Calculated properties

Compound  Space group  Case  Method  Remark  Result
Ba1 Ga2 H2  P-3m1, trigonal  O_H, 1 of 12 replaced  PBE  -  ΔE_sub -2.86 eV
Sn3GeO8  Pmmm  N substituting for O (site 4 of 4), 1 in 16  SCAN  -  computed max. energy gap near EF 1.409 eV; computed energy gap between occupied and unoccupied states 1.409 eV
Al1 Cd1 In1 O4  R3m, rhombohedral  Vac_In^{×}, supercell size: 28 atoms  PBE  -  total magnetization of the cell 3 μ_B; highest spin moment of any atom 0.410 μ_B
hcp Al  -  (10-10) facet, d_slab = 12.3 Å  WC  doubtful  D(E) averaged from about 0.2 eV below to about 0.2 eV above EF 0.427 states/eV per atom